Q: What does r2SCAN meta-GGA give for magnesium aluminum protactinium sulfide (Mg2AlPaS6) (space group R3)?
A: The distance to the next valence band is 0.09 eV.

Task: estimate the r2SCAN meta-GGA result for CsAgGeF6 (space group P312).
Answer: distance to the next valence band 0.00 eV